Computed values

Ag1 Bi2 (space group I4/mcm)
functional: r²SCAN+rVV10
volumetric mass density: 11.16 g/cc
E_compound − E_competing phases: 147 meV per atom
cohesive energy (E_coh): 2.61 eV/atom
total DOS at the Fermi energy: 0.39 per eV per atom

Na1 O2 Tl1 (space group R-3m)
functional: DFT (r2SCAN)
volumetric mass density: 8.02 g/cc
cohesive energy (E_coh): 3.42 eV/atom

C1 Cl1 La2 (space group R-3m)
functional: DFT (r2SCAN)
volumetric mass density: 5.70 g/cc
cohesive energy (E_coh): 5.46 eV/atom
total DOS at the Fermi energy: 0.413 per eV per atom

H6 Li1 Pd1 Sr2 (space group P4/mmm)
functional: DFT (r2SCAN)
volumetric mass density: 4.32 g/cc
E_compound − E_competing phases: 64 meV per atom
cohesive energy (E_coh): 2.86 eV/atom

H1 Li3 Se1 (space group Pm-3m)
functional: r²SCAN+rVV10
volumetric mass density: 2.78 g/cc
E_compound − E_competing phases: 27 meV per atom
cohesive energy (E_coh): 3.00 eV/atom

LaRuGeSi (space group Cmcm)
functional: DFT (r2SCAN)
volumetric mass density: 7.13 g/cc
E_compound − E_competing phases: -28 meV per atom
cohesive energy (E_coh): 5.60 eV/atom
total DOS at the Fermi energy: 0.34 per eV per atom

K1 Mo3 S3 (space group P63/m)
functional: r²SCAN+rVV10
volumetric mass density: 4.85 g/cc
E_compound − E_competing phases: -81 meV per atom
cohesive energy (E_coh): 4.96 eV/atom

Nb2 Se1 (space group P4/nmm)
functional: r²SCAN+rVV10
volumetric mass density: 7.71 g/cc
E_compound − E_competing phases: 7 meV per atom
cohesive energy (E_coh): 6.04 eV/atom
total DOS at the Fermi energy: 0.61 per eV per atom

O1 Os1 P1 Th1 (space group P4/nmm)
functional: DFT (r2SCAN)
volumetric mass density: 11.94 g/cc
cohesive energy (E_coh): 7.18 eV/atom
total DOS at the Fermi energy: 0.56 per eV per atom

B2 F7 K1 (space group C2)
functional: r²SCAN+rVV10
volumetric mass density: 2.03 g/cc
cohesive energy (E_coh): 5.11 eV/atom

Mg2 Sb1 (space group F-43m)
functional: DFT (r2SCAN)
volumetric mass density: 3.61 g/cc
E_compound − E_competing phases: 340 meV per atom
cohesive energy (E_coh): 2.08 eV/atom
total DOS at the Fermi energy: 0.47 per eV per atom

YAB (yttrium aluminium borate)
functional: DFT (r2SCAN)
volumetric mass density: 3.74 g/cc
E_compound − E_competing phases: -19 meV per atom
cohesive energy (E_coh): 6.77 eV/atom
observed: density 3.72 g/cm³ (huntite type, single crystal)

K1 Pd3 Si2 (space group P6/mmm)
functional: DFT (r2SCAN)
volumetric mass density: 6.33 g/cc
cohesive energy (E_coh): 4.26 eV/atom
total DOS at the Fermi energy: 0.161 per eV per atom

Cs2Sn2Ge2O7 (space group P-3m1)
functional: DFT (r2SCAN)
volumetric mass density: 4.97 g/cc
E_compound − E_competing phases: -38 meV per atom
cohesive energy (E_coh): 4.54 eV/atom

Li1 Mg4 Sb3 (space group P-31m)
functional: r²SCAN+rVV10
volumetric mass density: 3.95 g/cc
cohesive energy (E_coh): 2.66 eV/atom

CrS (space group C2/c)
functional: DFT (r2SCAN)
volumetric mass density: 4.18 g/cc
E_compound − E_competing phases: 18 meV per atom
cohesive energy (E_coh): 4.10 eV/atom
observed: density 4.09 g/cm³ (monoclinic, theoretical density); CrS (phase not stated): cohesive energy 824 kJ/mol, or 4.27 eV per atom (heats of formation)

lead(II) tellurite (PbTeO3) (space group P21/m)
functional: DFT (PBE)
volumetric mass density: 6.69 g/cc
E_compound − E_competing phases: 24 meV per atom
cohesive energy (E_coh): 4.02 eV/atom
observed: PbTeO3 (monoclinic): density 7.282 g/cm³ (X-ray density)

Bi2 Mo1 O6 (space group Aea2)
functional: DFT (r2SCAN)
volumetric mass density: 7.99 g/cc
E_compound − E_competing phases: -22 meV per atom
cohesive energy (E_coh): 4.77 eV/atom
observed: Bi2 Mo1 O6 (γ, koechlinite, Pca21): density 8.26 g/cm³ (pycnometry)

As1 Ba2 O6 Sc1 (space group Fm-3m)
functional: DFT (r2SCAN)
volumetric mass density: 6.35 g/cc
cohesive energy (E_coh): 5.63 eV/atom

Cs2 N4 Ni1 O12 (space group P-1)
functional: r²SCAN+U
volumetric mass density: 3.15 g/cc
E_compound − E_competing phases: -10 meV per atom

Ca5P8 (space group P-1)
functional: r²SCAN+rVV10
volumetric mass density: 2.57 g/cc
cohesive energy (E_coh): 4.10 eV/atom

Ir2 Mg1 Zr1 (space group P4/mmm)
functional: DFT (r2SCAN)
volumetric mass density: 12.68 g/cc
E_compound − E_competing phases: 42 meV per atom
cohesive energy (E_coh): 6.21 eV/atom
total DOS at the Fermi energy: 0.29 per eV per atom

Ba3Ge2N2 (space group P21/m)
functional: r²SCAN+rVV10
volumetric mass density: 5.43 g/cc
E_compound − E_competing phases: -25 meV per atom
cohesive energy (E_coh): 4.29 eV/atom
total DOS at the Fermi energy: 0.20 per eV per atom

Li5Ba2Cu4 (space group R3m)
functional: DFT (r2SCAN)
volumetric mass density: 3.40 g/cc
E_compound − E_competing phases: 24 meV per atom
cohesive energy (E_coh): 2.51 eV/atom
total DOS at the Fermi energy: 0.55 per eV per atom

Na4BaTe2 (space group P21/m)
functional: r²SCAN+rVV10
volumetric mass density: 3.11 g/cc
E_compound − E_competing phases: 35 meV per atom
cohesive energy (E_coh): 2.72 eV/atom
total DOS at the Fermi energy: 0.15 per eV per atom

ScInPb2 (space group P4/mmm)
functional: r²SCAN+rVV10
volumetric mass density: 9.41 g/cc
cohesive energy (E_coh): 3.51 eV/atom
total DOS at the Fermi energy: 0.516 per eV per atom

Li1 Lu1 Mg1 N2 (space group P3m1)
functional: DFT (r2SCAN)
volumetric mass density: 6.83 g/cc
E_compound − E_competing phases: 28 meV per atom
cohesive energy (E_coh): 4.71 eV/atom

N1 Rb1 Sc2 Te2 (space group P4/mmm)
functional: DFT (r2SCAN)
volumetric mass density: 4.62 g/cc
E_compound − E_competing phases: 178 meV per atom
cohesive energy (E_coh): 4.55 eV/atom

F1 O3 Ti2 (space group Amm2)
functional: r²SCAN+rVV10
volumetric mass density: 4.16 g/cc
E_compound − E_competing phases: 32 meV per atom
cohesive energy (E_coh): 6.61 eV/atom
total DOS at the Fermi energy: 0.48 per eV per atom
observed: F1 O3 Ti2 (rutile, P42/mnm): density 4.26 g/cm³ (X-ray density, X-ray cell)

Ga1 Ru3 U2 (space group R-3m)
functional: DFT (PBEsol)
volumetric mass density: 14.34 g/cc
total DOS at the Fermi energy: 1.38 per eV per atom

B4 Ir1 Th1 (space group I4/mmm)
functional: DFT (r2SCAN)
volumetric mass density: 11.30 g/cc
E_compound − E_competing phases: 109 meV per atom
cohesive energy (E_coh): 6.94 eV/atom
total DOS at the Fermi energy: 0.25 per eV per atom

Lu2 O2 Sn1 (space group I4/mmm)
functional: r²SCAN+rVV10
volumetric mass density: 8.89 g/cc
E_compound − E_competing phases: 35 meV per atom
cohesive energy (E_coh): 6.45 eV/atom
total DOS at the Fermi energy: 0.21 per eV per atom